Simulation summary

| formula | symmetry | method | result |
|---|---|---|---|
| Nd2Ta3Si4 | P21/c | phonons alone in r2SCAN, at 300 K | electronic mean free path ℓ at T = 300 K calculated with r²SCAN 4.2 nm |
| Ca4Ni4Ge3 | Cmcm | r2SCAN meta-GGA | mean atomic volume 19 Å^3/atom |
| Mg3Nb2O8 | I41/a | r2SCAN meta-GGA | electronic dielectric constant 4.02; frequency of the lowest Γ-point optical mode 58 1/cm; highest Γ-point phonon frequency including LO–TO splitting 869 1/cm |
| (0001)-oriented ilmenite-type magnesium metagermanate surface | - | r2SCAN+rVV10 | surface energy 1.4 J/m2 |
| ZnGa5O8 | F-43m | r2SCAN meta-GGA | enthalpy of formation -1.9 eV per atom |
| (211)-oriented Zr2WSi2 surface | P4/mbm | r2SCAN meta-GGA | surface energy 2.2 J/m2 |
| langasite-type Sr3Al3TaSi2O14 | - | r2SCANh | computed VBM–CBM gap 6.2 eV |
| LiLa2TaO6 | P21/c | PBE0 | magnetic moment per atom 0.0 Bohr magnetons per atom |